Calculated properties

* reaction 1/2 [IrCl3]2(g) + 3/2 HCHO(g) → Ir(s) + 3/2 CO(g) + 3 HCl(g): RPBE//rev-vdW-DF2 (remark: this method missed its lab check, putting depositions too far uphill) ΔE_rxn (electronic) -1.30 eV, reaction free energy at 200 °C with each gas at 1 bar -3.14 eV, reaction free energy at 300 °C with each gas at 1 bar -3.47 eV, reaction free energy at 400 °C with each gas at 1 bar -3.80 eV
* the reaction Mo(CH2CHCHCH2)3(g) + 12 O2(g) → Mo(s) + 12 CO2(g) + 9 H2(g): optB88-vdW//rev-vdW-DF2 (remark: this method missed its lab check, putting depositions too far uphill) ΔE_rxn (electronic) -48.56 eV, reaction free energy at 200 °C with each gas at 1 bar -54.22 eV, reaction free energy at 300 °C with each gas at 1 bar -55.14 eV, reaction free energy at 400 °C with each gas at 1 bar -56.09 eV
* reaction Rh(cod)Cp(g) + 13 (CH3)2NNH2(g) → Rh(s) + 13 CH3NCH2(g) + 13 HCN(g) + 43/2 H2(g), cod: 1,5-cyclooctadiene: r2SCAN+rVV10//rev-vdW-DF2 (remark: this method missed its lab check, putting depositions too far uphill) ΔE_rxn (electronic) 27.61 eV, reaction free energy at 200 °C with each gas at 1 bar -2.23 eV, reaction free energy at 300 °C with each gas at 1 bar -7.13 eV, reaction free energy at 400 °C with each gas at 1 bar -12.11 eV
* TiCl₄(g) + 3 SiH₂Cl₂(g) → TiSi(s) + 2 SiCl₂(g) + 6 HCl(g): r2SCAN+rVV10//rev-vdW-DF2 (remark: this method missed its lab check, putting depositions too far uphill) ΔE_rxn (electronic) 8.38 eV, reaction free energy at 200 °C with each gas at 1 bar 5.65 eV, reaction free energy at 300 °C with each gas at 1 bar 5.12 eV, reaction free energy at 400 °C with each gas at 1 bar 4.59 eV
* the reaction 3/2 [RhCl3]2(g) + 17/6 Si3H8(g) → Rh3Si4(s) + 9/2 SiCl2(g) + 34/3 H2(g): RPBE//rev-vdW-DF2 (remark: this method missed its lab check, putting depositions too far uphill) ΔE_rxn (electronic) -10.55 eV, reaction free energy at 200 °C with each gas at 1 bar -17.19 eV, reaction free energy at 300 °C with each gas at 1 bar -18.42 eV, reaction free energy at 400 °C with each gas at 1 bar -19.66 eV
* net reaction MoO₂Br₂(g) + 5SiH₄(g) = MoSi₂(s) + SiBr₂(g) + 2SiO(g) + 10H₂(g): RPBE//rev-vdW-DF2 (remark: this method missed its lab check, putting depositions too far uphill) ΔE_rxn (electronic) 2.06 eV, reaction free energy at 200 °C with each gas at 1 bar -2.20 eV, reaction free energy at 300 °C with each gas at 1 bar -3.00 eV, reaction free energy at 400 °C with each gas at 1 bar -3.82 eV
* reaction Ru(C2H5)Cp(CO)2(g) + CH3OH(g) → Ru(s) + 7/2 C2H4(g) + 3 CO(g): r2SCAN+rVV10//rev-vdW-DF2 (remark: this method missed its lab check, putting depositions too far uphill) ΔE_rxn (electronic) 4.55 eV, reaction free energy at 200 °C with each gas at 1 bar 0.85 eV, reaction free energy at 300 °C with each gas at 1 bar 0.16 eV, reaction free energy at 400 °C with each gas at 1 bar -0.52 eV
* reaction 9 Cu(P(CH3)3)Cp(g) + 13 [Al(CH3)2Cl]2(g) → Cu9Al4(s) + 9 AlCp(g) + 13 Al(CH3)Cl2(g) + 9 P(CH3)3(g) + 39 CH3(g): r2SCAN+rVV10//rev-vdW-DF2 (remark: this method missed its lab check, putting depositions too far uphill) ΔE_rxn (electronic) 87.22 eV, reaction free energy at 200 °C with each gas at 1 bar 49.09 eV, reaction free energy at 300 °C with each gas at 1 bar 42.20 eV, reaction free energy at 400 °C with each gas at 1 bar 35.43 eV
* the reaction 37/2 Mo(s) + Mo(C6H6)(CO)3(g) → 9 Mo2C(s) + 3/2 MoO2(s) + 3 H2(g): r2SCAN+rVV10//rev-vdW-DF2 (remark: this method missed its lab check, putting depositions too far uphill) ΔE_rxn (electronic) -9.84 eV, reaction free energy at 200 °C with each gas at 1 bar -11.17 eV, reaction free energy at 300 °C with each gas at 1 bar -11.25 eV, reaction free energy at 400 °C with each gas at 1 bar -11.35 eV
* the reaction Ti(N(CH3)2)3Cp(g) + 2 SiH3CH3(g) → TiSi2(s) + 7/5 CpH(g) + 3 CH3NCH2(g) + 29/5 H2(g): optB88-vdW//rev-vdW-DF2 (remark: this method missed its lab check, putting depositions too far uphill) ΔE_rxn (electronic) 6.29 eV, reaction free energy at 200 °C with each gas at 1 bar 0.97 eV, reaction free energy at 300 °C with each gas at 1 bar 0.05 eV, reaction free energy at 400 °C with each gas at 1 bar -0.87 eV
* reaction Ru(Me-amd)2(CO)2(g) + 3 [AlH(CH3)2]2(g) → RuAl6(s) + 2 CH3CHNCH3(g) + CH2NH(g) + HCN(g) + 2 CO(g) + 3 H2(g) + 12 CH3(g), Me-amd: N,N'-dimethylacetamidinate: RPBE//rev-vdW-DF2 (remark: this method missed its lab check, putting depositions too far uphill) ΔE_rxn (electronic) 22.89 eV, reaction free energy at 200 °C with each gas at 1 bar 10.00 eV, reaction free energy at 300 °C with each gas at 1 bar 7.66 eV, reaction free energy at 400 °C with each gas at 1 bar 5.34 eV
* reaction 2 Ni(dmap)2(g) + 2 SiHCl3(g) → Ni2Si(s) + 4 CH3N(CH3)CH2C(CH3)O(g) + SiCl4(g) + 2 H2(g) + 2 HCl(g), dmap: 1-dimethylamino-2-propoxide: optB88-vdW//rev-vdW-DF2 (remark: this method missed its lab check, putting depositions too far uphill) ΔE_rxn (electronic) 2.40 eV, reaction free energy at 200 °C with each gas at 1 bar -2.63 eV, reaction free energy at 300 °C with each gas at 1 bar -3.53 eV, reaction free energy at 400 °C with each gas at 1 bar -4.44 eV
* reaction Ni(Me-amd)2(g) + 2 SiH3N(CH3)2(g) → NiSi2(s) + 2 CH3NC(CH3)NCH2(g) + 2 CH3NCH2(g) + 5 H2(g), Me-amd: N,N'-dimethylacetamidinate: r2SCAN+rVV10//rev-vdW-DF2 (remark: this method missed its lab check, putting depositions too far uphill) ΔE_rxn (electronic) 3.98 eV, reaction free energy at 200 °C with each gas at 1 bar -0.47 eV, reaction free energy at 300 °C with each gas at 1 bar -1.23 eV, reaction free energy at 400 °C with each gas at 1 bar -2.01 eV
* the reaction WCl6(g) + 10 SiH3Cl(g) → WSi2(s) + 8 SiCl2(g) + 15 H2(g): RPBE//rev-vdW-DF2 (remark: this method missed its lab check, putting depositions too far uphill) ΔE_rxn (electronic) 5.99 eV, reaction free energy at 200 °C with each gas at 1 bar -2.12 eV, reaction free energy at 300 °C with each gas at 1 bar -3.63 eV, reaction free energy at 400 °C with each gas at 1 bar -5.15 eV
* reaction 2 Co(iPr-amd)2(g) + 9 Al(N(CH3)2)3(g) → Co2Al9(s) + 17 CH3CHCH2(g) + 35 HCN(g) + 93/2 H2(g), iPr-amd: N,N'-diisopropylacetamidinate: optB88-vdW//rev-vdW-DF2 (remark: this method missed its lab check, putting depositions too far uphill) ΔE_rxn (electronic) 80.72 eV, reaction free energy at 200 °C with each gas at 1 bar 6.12 eV, reaction free energy at 300 °C with each gas at 1 bar -6.61 eV, reaction free energy at 400 °C with each gas at 1 bar -19.40 eV
* reaction 40/13 Al3Ta(s) + TaCp(CO)4(g) → 4/3 Al2O3(s) + 1.641 Al4C3(s) + 53/13 TaC(s) + 5/2 H2(g): rev-vdW-DF2 (remark: this method missed its lab check, putting depositions too far uphill) ΔE_rxn (electronic) -19.37 eV, reaction free energy at 200 °C with each gas at 1 bar -19.75 eV, reaction free energy at 300 °C with each gas at 1 bar -19.68 eV, reaction free energy at 400 °C with each gas at 1 bar -19.61 eV